Calculated properties

According to Boltzmann transport with scattering in proportion to the density of states (r²SCAN's bands fitted to HSE06's, with spin-orbit coupling), ZrOTe (P4/nmm, tetragonal) (temperature: 900, bands: hse06, doping: 21) has a thermoelectric power for 10²¹ electrons/cm³ at 900 K assuming a relaxation time inversely proportional to the density of states of -159 μV/K and a thermopower at 900 K for hole doping of 10²¹ cm⁻³ in the DOS scattering model of 63 μV/K.